With DFT (r2SCAN), we obtain for Nb solute at the Σ13 (431)/[-111] symmetrical tilt grain boundary of bcc Mo (one impurity atom per 1.01 nm²) (remark: not checked against measurements) a solute energy at the most stable free-surface site on either side of the fracture, relative to substitutional solution in bulk Mo (negative = segregates) of -0.18 eV.